First-principles data

Crystal; Case; Method; Remark; Result
InGaZnO4 in the amorphous phase; "Ga atom (bonded to 4 O; 3.22 Å from the defect) at an O vacancy holding one H (charge -1; as H on metal; the missing O was bonded to 1 In, 1 Ga and 1 Zn; nearest metals In at 1.9 Å, Ga at 2.1 Å, Zn at 2.1 Å, Ga at 2.8 Å and Ga at 3.2 Å)"; HSE06 on r²SCAN geometries; "such values missed their lab check; a learned potential made the glass; it may ionize in a larger cell; metals trap two of the electrons, and in HSE06 such forms are almost never as stable as charge +1"; ⁷¹Ga quadrupolar coupling constant C_Q -20.8 MHz
unbroken, regular In-O bond in the vicinity of the a-SiO2-on-a-InGaZnO4 interface (model no. 2); 0.4 Å into the amorphous SiO2 from interface 1, total charge 0, reaction: In-O + HF → In-F + H-O; hybrid DFT (HSE06); "one path at one site in one model; the bonds that change differ from those named; not checked against measurements"; "E_IS − E(site⁰) − E(HF, gas) 0.03 eV; saddle-point energy relative to the neutral site and HF at infinite separation 1.42 eV; ΔE_FS vs. neutral site + HF(g) 1.36 eV"
otherwise H-covered 4H-SiC(0001); reaction H(g) + F* → HF(g) (abstraction by a radical) at a surface Si atom, H on an adjacent Si, 0.98 nm² surface cell; rev-vdW-DF2//r²SCAN+rVV10; "r2SCAN+rVV10 missed its lab check on barriers; its electronic state is in doubt"; "E_a from the adsorbed state 1.12 eV; ΔE_TS with reactants at infinite separation as reference 1.06 eV; E_b,rev referenced to the adsorbed products 0.73 eV; overall barrier height, largest energy difference between any state and a later, higher one, counting desorption 1.12 eV"
gaseous GaCl(OMe); name: chloro(methoxo)gallium; binary-encounter-Bethe (BEB) theory on Hartree-Fock orbitals with an ωB97M-V threshold; not checked against measurements; "σ_max (total electron-impact ionization) 10.1 Å²; electron energy at the peak of the ionisation cross section 78 eV"